Simulation summary

nonpolar orthorhombic Pbcn Hf0.5Zr0.5O2 co-doped with 3.12% Y on the cation sublattice and 1.56% H on the anion sublattice, stress-free, one quasi-random Zr16Hf15YO63H cell
functional: GGA-PBEsol
remark: not checked against measurements
minimum pseudocubic lattice parameter: 4.969 Å
intermediate pseudocubic lattice constant: 5.194 Å
largest pseudocubic lattice parameter: 5.671 Å

ZrO2, polar orthorhombic phase (Pca21), clamped to the polar phase's (101) plane at -1% biaxial strain, in its own lowest orientation
functional: r2SCAN+rVV10
remark: not checked against measurements
minimum pseudocubic lattice parameter: 5.010 Å
intermediate pseudocubic lattice constant: 5.079 Å
largest pseudocubic lattice parameter: 5.269 Å

monoclinic (P21/c) Hf0.25Zr0.75O2 with Gd on 6.25% of the cation sites and compensating vacancies on 1.56% of the O sites, stress-free, one quasi-random Zr23Hf7Gd2O63 cell
functional: r²SCAN
remark: not checked against measurements
minimum pseudocubic lattice parameter: 5.184 Å
intermediate pseudocubic lattice constant: 5.224 Å
largest pseudocubic lattice parameter: 5.353 Å

antipolar orthorhombic (Pbca) Hf0.5Zr0.5O2 with Al on 6.25% of the cation sites and Cl on 3.12% of the anion sites, stress-free, one quasi-random Hf15Zr15Al2O62Cl2 cell
functional: GGA-PBEsol
remark: not checked against measurements
minimum pseudocubic lattice parameter: 5.003 Å
intermediate pseudocubic lattice constant: 5.076 Å
largest pseudocubic lattice parameter: 5.257 Å

antipolar orthorhombic (Pbca) HfO2 with La on 3.12% of the cation sites and P on 3.12% of the cation sites, stress-free, one quasi-random Hf30LaPO64 cell
functional: r2SCAN+rVV10
remark: not checked against measurements
minimum pseudocubic lattice parameter: 5.009 Å
intermediate pseudocubic lattice constant: 5.087 Å
largest pseudocubic lattice parameter: 5.248 Å

Hf0.5Zr0.5O2 (tetragonal, P42/nmc) with 1.56% of the anions replaced by S, stress-free, one quasi-random Hf16Zr16O63S cell
functional: GGA-PBEsol
remark: not checked against measurements; the tetragonal cell has distorted in this method
minimum pseudocubic lattice parameter: 5.090 Å
intermediate pseudocubic lattice constant: 5.099 Å
largest pseudocubic lattice parameter: 5.230 Å

antipolar Pbca phase of HfO2 with Sc substituted on 6.25% of the cation sites and 1.56% of the O sites vacant for charge compensation, clamped to the polar phase's (001) plane at -1% biaxial strain, in its own lowest orientation, one quasi-random Hf30Sc2O63 cell
functional: DFT-LDA
remark: not checked against measurements
minimum pseudocubic lattice parameter: 4.927 Å
intermediate pseudocubic lattice constant: 5.038 Å
largest pseudocubic lattice parameter: 5.123 Å

monoclinic P21/c HfO2 with 6.25% cation-site La doping and 1.56% of O sites vacant for charge compensation, clamped to the polar phase's (111) plane at +3% biaxial strain, in its own lowest orientation, one quasi-random Hf30La2O63 cell
functional: r2SCAN+rVV10
remark: not checked against measurements
minimum pseudocubic lattice parameter: 4.999 Å
intermediate pseudocubic lattice constant: 5.163 Å
largest pseudocubic lattice parameter: 5.341 Å

antipolar orthorhombic (Pbca) HfO2 with Ca on 6.25% of the cation sites and compensating vacancies on 3.12% of the O sites, clamped to the polar phase's (001) plane at -2% biaxial strain, in its own lowest orientation, one quasi-random Hf30Ca2O62 cell
functional: DFT-LDA
remark: not checked against measurements
minimum pseudocubic lattice parameter: 4.881 Å
intermediate pseudocubic lattice constant: 5.086 Å
largest pseudocubic lattice parameter: 5.205 Å

tetragonal-phase HfO2 (P42/nmc) with substitutional carbon on 3.12% of the anion sublattice and 3.12% of oxygen sites left empty as compensating vacancies, stress-free, Hf32C2O60 cell
functional: r2SCAN+rVV10
remark: not checked against measurements; the tetragonal cell is distorted, and is tetragonal only on average
minimum pseudocubic lattice parameter: 5.066 Å
intermediate pseudocubic lattice constant: 5.080 Å
largest pseudocubic lattice parameter: 5.140 Å

polar o-HfO2 co-doped on the cation sublattice with Y (6.25%) and Nb (6.25%), clamped to the polar phase's (001) plane at +2% biaxial strain, in its own lowest orientation, one quasi-random Hf28Y2Nb2O64 cell
functional: r2SCAN+rVV10
remark: not checked against measurements
minimum pseudocubic lattice parameter: 4.973 Å
intermediate pseudocubic lattice constant: 5.131 Å
largest pseudocubic lattice parameter: 5.345 Å

Pbca-type antipolar HfO2 with a cation-site Y fraction of 12.5% and a compensating O-site vacancy fraction of 3.12%, dopants filled successively into adjacent cation planes normal to the polar-phase b axis, stress-free, Hf28Y4O62 cell
functional: DFT-LDA
minimum pseudocubic lattice parameter: 5.016 Å
intermediate pseudocubic lattice constant: 5.057 Å
largest pseudocubic lattice parameter: 5.175 Å

antipolar orthorhombic (Pbca) ZrO2 with Er on 6.25% of the cation sites and compensating vacancies on 1.56% of the O sites, clamped to the polar phase's (111) plane at +2% biaxial strain, in its own lowest orientation, one quasi-random Zr30Er2O63 cell
functional: GGA-PBEsol
remark: not checked against measurements
minimum pseudocubic lattice parameter: 5.087 Å
intermediate pseudocubic lattice constant: 5.138 Å
largest pseudocubic lattice parameter: 5.292 Å

P21/c HfO2 with 3.12% of the cations replaced by Al and 3.12% by P, stress-free, one quasi-random Hf30AlPO64 cell
functional: r2SCAN+rVV10
remark: not checked against measurements
minimum pseudocubic lattice parameter: 5.106 Å
intermediate pseudocubic lattice constant: 5.111 Å
largest pseudocubic lattice parameter: 5.308 Å

P21/c HfO2 with 6.25% of the cations replaced by Sc and 6.25% by V, stress-free, one quasi-random Hf28Sc2V2O64 cell
functional: GGA-PBEsol
remark: not checked against measurements
minimum pseudocubic lattice parameter: 5.066 Å
intermediate pseudocubic lattice constant: 5.151 Å
largest pseudocubic lattice parameter: 5.266 Å

antipolar orthorhombic (Pbca) HfO2 with Gd on 6.25% of the cation sites and compensating vacancies on 1.56% of the O sites, clamped to the polar phase's (001) plane at +3% biaxial strain, in its own lowest orientation, one quasi-random Hf30Gd2O63 cell
functional: r2SCAN+rVV10
remark: not checked against measurements
minimum pseudocubic lattice parameter: 4.908 Å
intermediate pseudocubic lattice constant: 5.187 Å
largest pseudocubic lattice parameter: 5.408 Å